Crystal & Symmetry & System & Functional & Remark & Result \\
\hline
TiP-type HfAs & - & - & rev-vdW-DF2 & - & formation energy per atom -1.03 eV per atom \\
MnFe6Ga6 & Immm & - & r2SCAN & - & calculated density 7.53 g/cm^3; formation energy with respect to competing phases -11 meV/atom; atomization energy per atom 3.86 eV per atom; total density of states (TDOS) at E$_{F}$ 0.33 per eV per atom \\
TlPr$_{3}$O$_{6}$ & Ia$\bar{3}$ & - & r2SCAN & - & rigidity modulus 29 GPa; Young's modulus (Y) 80 GPa \\
(21$\bar{3}$0) Ba$_{3}$CaGa$_{3}$ surface & P6$_{3}$/mmc & - & r2SCAN & - & WF 2.46 eV \\
KNaMnO$_{2}$ & Cccm & - & r2SCAN+U & - & bulk modulus K 57 GPa \\
TmPdP & Pnma & - & r2SCAN+rVV10, with independent particles & - & 193 nm k value of the film 1.72; refractive index n of the film at 193 nm 2.05 \\
Sc$_{2}$OsAl & P4/mmm & - & r2SCAN & - & rigidity modulus 72 GPa; Young's modulus (Y) 179 GPa \\
ScAsTe & P4/nmm & - & r2SCAN & - & net magnetic moment μ 0.00 μB/atom \\
(110) Y$_{3}$InS$_{6}$ surface & Cmc2$_{1}$ & - & r2SCAN & - & surface energy γ 0.55 J m⁻² \\
CuNiO$_{2}$ & C2/m & - & HSE06, on the structure from r2SCAN+U & - & high-frequency dielectric constant ε$_{∞}$ 5.52 \\
Cs$_{2}$SnP$_{2}$ & Ibam & - & HSEsol, of the electrons alone, at long wavelengths & - & n$_{max}$ − n$_{min}$ 0.466; optical refractive index 2.294 \\
(221) Heusler Co$_{2}$TiSn surface & Fm$\bar{3}$m & - & r2SCAN & - & WF 3.82 eV \\
AgCdGaTe3 & Cc & - & r2SCAN & - & formation energy per atom -0.40 eV per atom \\
(001) Nb$_{2}$PtTe$_{6}$ surface & C2/m & - & r2SCAN+D4 & - & WF 5.10 eV \\
Y$_{3}$Ga$_{3}$Si & Imm2 & - & r2SCAN & the magnetic order is undecided & net magnetic moment μ 0.10 μB/atom \\
Ta3N & P6322 & (21-30) surface & r2SCAN & - & surface energy γ 2.92 J m⁻² \\
PbZrO$_{4}$ & P2/c & - & an optimally tuned hybrid with spin-orbit coupling & - & calculated energy gap 3.60 eV \\
nickel(II) tungstate (NiWO$_{4}$) & P2/c & - & HSE06 & - & high-frequency dielectric constant ε$_{∞}$ 4.88; lowest optical phonon frequency at Γ 96 cm-1; frequency of the highest optical mode at the Γ point (LO–TO splitting included) 923 cm-1; largest principal Born effective charge of W 7.87 e; maximum principal refractive index n$_{max}$ 2.28 \\
Sc$_{2}$InSe & P6$_{3}$/mmc & - & r2SCAN & - & calculated density 5.23 g/cm^3; formation energy with respect to competing phases 62 meV/atom; atomization energy per atom 4.38 eV per atom; total density of states (TDOS) at E$_{F}$ 0.61 per eV per atom \\
SnSiSe$_{3}$ & C2/m & - & AMSET (on HSE06's bands) & - & electron mobility (μ$_{e}$) in the PD 92.7 cm² V⁻¹ s⁻¹; hole mobility in the photodiode 14.6 cm² V⁻¹ s⁻¹ \\
ScHf$_{5}$N$_{5}$ & R3m & - & r2SCAN & - & net magnetic moment μ 0.00 μB/atom \\
K$_{2}$NaInP$_{2}$ & Ibam & - & HSE06 & - & calculated energy gap 1.81 eV \\
hexagonal Fe$_{3}$Sn & - & j: 0.55, double counting: fixed, bands: r2scan, kelvin: 600 & r2SCAN+DMFT at 600 K with J = 0.55 eV and a fixed double counting, paramagnetic, with an assumed rate for phonons & - & DMFT resistivity in the paramagnetic state at 600 K 92 micro-ohm cm \\
LaMg4Zn2 & Cmmm & - & r2SCAN & - & calculated energy gap 0.00 eV \\